Compound & Symmetry & System & Method & Remark & Step energy ratio β/β_B (per unit length, B = close-packed step with a triangular microfacet) & Isolated-ledge energy per unit length extrapolated from vicinal surfaces with 5.5–13.8 Å wide terraces [meV/Å] \\
\hline
Pt & Fm-3m & loosely packed step along the [11-2] direction on the (111) facet, single-layer height, without reconstruction & DFT (PBEsol) & the same calculation in r2SCAN+rVV10 missed its lab check & 1.46 & 141.8 \\